Calculations on the gas-phase dissociative electron attachment e⁻ + HfCl3(NCO) → HfCl2(NCO)⁻ + Cl with B2GP-PLYP-D3(BJ)//ωB97X-D3(BJ) (remark: not checked against measurements) yield a thermochemical threshold Eth(0 K) of 3.94 eV.
Calculations on the gas-phase dissociative ionization e⁻ + La(tBu)Cl2 → La(tBu)Cl + Cl⁺ + 2 e⁻ with r2SCAN-D4//ωB97X-D3(BJ) (remark: not checked against measurements) yield a thermochemical threshold Eth(0 K) of 18.37 eV.
With CCSD(T)//ωB97X-D3(BJ), we obtain for gas-phase negative ion formation via e⁻ + SiCl3(O2CH) → SiCl2(O2CH) + Cl⁻ (remark: not checked against measurements) a thermochemical threshold Eth(0 K) of 1.26 eV.
With r2SCAN-D4//ωB97X-D3(BJ), we obtain for the gas-phase dissociative electron attachment e⁻ + EtCOOH → CH3CHC(O)OH⁻ + H (parent molecule: propionic acid) (remark: not checked against measurements) a thermochemical threshold Eth(0 K) of 2.36 eV.
With CCSD(T)//ωB97X-D3(BJ), we obtain for the gas-phase dissociative ionization e⁻ + SiMe3(SH) → SiMe2(SH)⁺ + CH3 + 2 e⁻ (remark: not checked against measurements) a thermochemical threshold Eth(0 K) of 10.18 eV.
With r2SCAN-D4//ωB97X-D3(BJ), we obtain for the gas-phase dissociative ionization e⁻ + Rh(NMe2) → Rh⁺ + NMe2 + 2 e⁻ (remark: not checked against measurements; an atom's spin-orbit lowering may be too small) a thermochemical threshold Eth(0 K) of 9.95 eV.
With B2GP-PLYP-D3(BJ)//ωB97X-D3(BJ), we obtain for the gas-phase ion-pair formation e⁻ + Ga(allyl)Me2 → Ga(allyl)Me⁺ + CH3⁻ + e⁻ (remark: not checked against measurements) a thermochemical threshold Eth(0 K) of 9.07 eV.
With B2GP-PLYP-D3(BJ)//ωB97X-D3(BJ), we obtain for the gas-phase ion-pair formation e⁻ + InMe2(SiH3) → InMe(SiH3)⁺ + CH3⁻ + e⁻ (remark: not checked against measurements) a thermochemical threshold Eth(0 K) of 8.47 eV.